Within r2SCAN+rVV10, one Pd atom on a free-standing 1H-MoSe2 sheet with a MoSe3 vacancy complex cut from the top side, three Se neighbours of the missing Mo being absent (where it lands from above) (remark: this method missed its lab check) is found to have an out-of-plane position relative to the sheet centre plane of -0.37 angstrom.

1T-PtSe2 monolayer, free-standing, with one top-side Se point vacancy and one Cr atom (where it lands from above) was studied in r2SCAN+rVV10 (remark: this method missed its lab check), where its out-of-plane position relative to the sheet centre plane equals 1.28 angstrom.

lone bismuth atom on a free-standing one-layer GaSe membrane with one missing Se atom in the top face (at the transition state for passing through) was studied in r2SCAN+rVV10, where its out-of-plane position relative to the sheet centre plane equals -0.91 angstrom, its QTAIM charge of Bi equals 0.70 e, its atomic moment of bismuth by Hirshfeld analysis equals 0.24 μB, its total magnetization equals 1 μB, its shortest Bi–Ga interatomic distance equals 2.73 angstrom and its shortest Bi–Se interatomic distance equals 2.73 angstrom.

Within r2SCAN+rVV10, Au/1H-WSe2 free-standing monolayer with two adjacent top-face Se monovacancies (one Au atom) (at the transition state for passing through) is found to have an out-of-plane position relative to the sheet centre plane of -1.81 angstrom, a QTAIM charge of Au of -0.26 e, an atomic moment of gold by Hirshfeld analysis of 0.07 μB, a total magnetization of 1 μB, a shortest Au–Se interatomic distance of 2.33 angstrom and a shortest Au–W interatomic distance of 2.64 angstrom.

Within r2SCAN+rVV10, 1T-HfS2 monolayer, free-standing, with one top-side S point vacancy and one In atom (where it lands from below) (remark: this method missed its lab check) is found to have an out-of-plane position relative to the sheet centre plane of -3.42 angstrom.

Within r2SCAN+rVV10, one Pd atom on freestanding single-layer h-BN with an isolated N monovacancy (where it lands from below) (remark: this method missed its lab check) is found to have an out-of-plane position relative to the sheet centre plane of -1.53 angstrom.

Within r2SCAN+rVV10, one Ir atom on free-standing monolayer h-BN with a 21.8° tilt boundary of pentagons and heptagons, with N-N bonds (where it lands from above) (remark: this method missed its lab check) is found to have an out-of-plane position relative to the sheet centre plane of 2.00 angstrom.

Within r2SCAN+rVV10, one W atom on free-standing monolayer 1H-WSe2 with one W vacancy (where it lands from above) (remark: this method missed its lab check) is found to have an out-of-plane position relative to the sheet centre plane of 0.00 angstrom.

Within r2SCAN+rVV10, Hf/1H-WS2 free-standing monolayer with two adjacent top-face S monovacancies (one Hf atom) (where it lands from below) (remark: this method missed its lab check) is found to have an out-of-plane position relative to the sheet centre plane of -2.92 angstrom.

Within rev-vdW-DF2, one Rh atom on free-standing monolayer 1H-NbS2 with one S vacancy in the upper face (where it lands from above) (remark: the same calculation in r2SCAN+rVV10 missed its lab check) is found to have an out-of-plane position relative to the sheet centre plane of 1.57 angstrom.

one iron atom on an unsupported 1H-phase MoTe2 monolayer with one tellurium vacancy on the upper side (where it lands from below) was studied in r2SCAN+rVV10 (remark: this method missed its lab check), where its out-of-plane position relative to the sheet centre plane equals -2.75 angstrom.

Within r2SCAN+rVV10, single Ti atom on freestanding monolayer 1H-WS2 with an O_S substitutional defect in the upper face (where it lands from below) (remark: this method missed its lab check) is found to have an out-of-plane position relative to the sheet centre plane of -3.04 angstrom.

Within r2SCAN+rVV10, 1T-SnS2 monolayer, free-standing, with one top-side S point vacancy and one Pd atom (where it lands from above) (remark: this method missed its lab check) is found to have an out-of-plane position relative to the sheet centre plane of 1.57 angstrom.

Within r2SCAN+rVV10, one Bi adatom on free-standing monolayer h-BN carrying a single Stone-Wales defect (at the transition state for passing through) (remark: the atom heals the defect) is found to have an out-of-plane position relative to the sheet centre plane of 0.00 angstrom, a QTAIM charge of Bi of 1.15 e, an atomic moment of bismuth by Hirshfeld analysis of 0.54 μB, a total magnetization of 1 μB, a shortest Bi–N interatomic distance of 2.03 angstrom and a shortest Bi–B interatomic distance of 2.46 angstrom.

Within r2SCAN+rVV10, one Mn atom on free-standing monolayer 1T-PtSe2 with one Pt vacancy (where it lands from below) (remark: this method missed its lab check; the atom pulls one of the sheet's from its place) is found to have an out-of-plane position relative to the sheet centre plane of 0.25 angstrom.

Within r2SCAN+rVV10, one Pt atom on defective free-standing monolayer 1H-MoS2 (a single V_S in the upper face) under 2% biaxial tension (where it lands from below) (remark: this method missed its lab check) is found to have an out-of-plane position relative to the sheet centre plane of -2.66 angstrom.